formula	symmetry	case	theory	remark	result
Ca<sub>2</sub>TiVO<sub>6</sub>	P4/mmm	-	r²SCAN	doubtful	electronic DOS g(E<sub>F</sub>) 0.188 states/eV per atom; maximum local spin moment 0.742 μB
Ga<sub>2</sub>Se<sub>3</sub>	R-3c	at 2 GPa	r²SCAN	-	electronic DOS g(E<sub>F</sub>) 0.009 states/eV per atom
body-centered cubic Ta	-	-	r²SCAN	-	electronic DOS g(E<sub>F</sub>) 1.211 states/eV per atom; average Fermi velocity 6.373 10⁵ m/s
PdNi	R-3m	+1.5% (0001) biaxial strain	GGA-PBE	-	electronic DOS g(E<sub>F</sub>) 1.605 states/eV per atom; average Fermi velocity 2.845 10⁵ m/s; spin polarization P close to the Fermi level -82.25 %; maximum local spin moment 0.865 μB; strain energy per atom 5.654 meV/atom; average of the two in-plane principal stresses (tension taken as positive) 4.491 GPa
Zr<sub>4</sub>Al<sub>2</sub>CO	P-3m1	at the lattice parameters of Ti<sub>4</sub>Al<sub>2</sub>CO	GGA-PBEsol	-	electronic DOS g(E<sub>F</sub>) 0.536 states/eV per atom
MnNi<sub>3</sub>	Pm-3m	-	LDA	doubtful	electronic DOS g(E<sub>F</sub>) 1.526 states/eV per atom
RuMoP	P-62m	at the lattice parameters of ZrMoP	optB88-vdW	-	electronic DOS g(E<sub>F</sub>) 1.250 states/eV per atom; spin polarization P close to the Fermi level -12.13 %; maximum local spin moment 0.277 μB
NiSi	Fm-3m	-	GGA-PBE	-	electronic DOS g(E<sub>F</sub>) 0.598 states/eV per atom; average Fermi velocity 7.931 10⁵ m/s
TiTa	Cmmm	-	GGA-PBE	-	electronic DOS g(E<sub>F</sub>) 1.866 states/eV per atom; average Fermi velocity 3.408 10⁵ m/s
SnMoSe<sub>2</sub>S<sub>2</sub>	P-6m2	-	rev-vdW-DF2	-	electronic DOS g(E<sub>F</sub>) 0.292 states/eV per atom
PdPtGeSi	Pm	at 7.5 GPa	GGA-PBEsol	-	electronic DOS g(E<sub>F</sub>) 0.247 states/eV per atom
Ti<sub>2</sub>AgCu	P4mm	+0.75% (001) biaxial strain	GGA-PBEsol	-	electronic DOS g(E<sub>F</sub>) 0.622 states/eV per atom; average Fermi velocity 3.667 10⁵ m/s
Nb3CrN4	Imm2	at 6 GPa	r²SCAN	-	electronic DOS g(E<sub>F</sub>) 0.339 states/eV per atom
ordered Ga<sub>0.5</sub>In<sub>0.5</sub>N	P4/mmm	-	r²SCAN	-	electronic DOS g(E<sub>F</sub>) 0.086 states/eV per atom
Zr<sub>3</sub>N	R-3c	-0.75% (0001) biaxial strain	PBE+rVV10L	-	electronic DOS g(E<sub>F</sub>) 0.830 states/eV per atom
AgIn2N	P4/mmm	-	LAK	-	electronic DOS g(E<sub>F</sub>) 0.360 states/eV per atom
AuSbS<sub>2</sub>	C2/m	at 1 GPa	SCAN	-	electronic DOS g(E<sub>F</sub>) 0.212 states/eV per atom
AlGaSe<sub>2</sub>Te	R3m	at the lattice parameters of SbGaSe<sub>2</sub>Te	r2SCAN+D3(BJ)-ATM	-	electronic DOS g(E<sub>F</sub>) 0.254 states/eV per atom
PtCo2GaAl2	Cmmm	-	GGA-PBEsol	-	electronic DOS g(E<sub>F</sub>) 0.337 states/eV per atom
BiNbSe<sub>4</sub>	Cmmm	-	revPBE	-	electronic DOS g(E<sub>F</sub>) 0.243 states/eV per atom
Rb<sub>2</sub>HgBiF<sub>6</sub>	Fm-3m	-	GGA-PBEsol	-	electronic DOS g(E<sub>F</sub>) 0.330 states/eV per atom
EuPtAlGa<sub>2</sub>	Imm2	-	optB86b-vdW+U	-	electronic DOS g(E<sub>F</sub>) 0.392 states/eV per atom; spin polarization P close to the Fermi level 4.59 %; maximum local spin moment 6.705 μB
TiS<sub>2</sub>	P6<sub>3</sub>/mmc	at 4 GPa	GFN1-xTB (tight binding)	-	electronic DOS g(E<sub>F</sub>) 0.427 states/eV per atom
InSb	Immm	-	GGA-PBEsol	-	electronic DOS g(E<sub>F</sub>) 0.405 states/eV per atom; average Fermi velocity 12.39 10⁵ m/s; E − E<sub>ZB</sub> 58.53 meV/atom
TiNbO<sub>4</sub>	Cmmm	-	GGA-PBEsol	-	electronic DOS g(E<sub>F</sub>) 0.625 states/eV per atom
MnPdAgIn	F-43m	-	revPBE	-	electronic DOS g(E<sub>F</sub>) 0.433 states/eV per atom; average Fermi velocity 7.669 10⁵ m/s; spin polarization P close to the Fermi level -22.62 %; maximum local spin moment 4.261 μB
PtIr3Sn4	R3	-	GGA-PBE	-	electronic DOS g(E<sub>F</sub>) 0.454 states/eV per atom
Li<sub>2</sub>TaOsO<sub>6</sub>	R3	-	GGA-PBEsol	-	electronic DOS g(E<sub>F</sub>) 0.486 states/eV per atom; spin polarization P close to the Fermi level 51.32 %
Ni<sub>2</sub>Ag<sub>3</sub>Cu<sub>2</sub>Ga	Pmmm	at 12 GPa	GGA-PBEsol	-	electronic DOS g(E<sub>F</sub>) 0.259 states/eV per atom
AuCu<sub>2</sub>	P-3m1	-	LDA	-	electronic DOS g(E<sub>F</sub>) 0.296 states/eV per atom; average Fermi velocity 10.43 10⁵ m/s
ordered Ti<sub>0.5</sub>Hf<sub>0.5</sub>Ge	P-6m2	-	GGA-PBE	-	electronic DOS g(E<sub>F</sub>) 0.763 states/eV per atom; average Fermi velocity 4.073 10⁵ m/s
MnWCoNi	Fmmm	+1.5% biaxial strain parallel to (001), zero out-of-plane strain	LDA	-	electronic DOS g(E<sub>F</sub>) 1.376 states/eV per atom; average of the two in-plane principal stresses (tension taken as positive) 10.29 GPa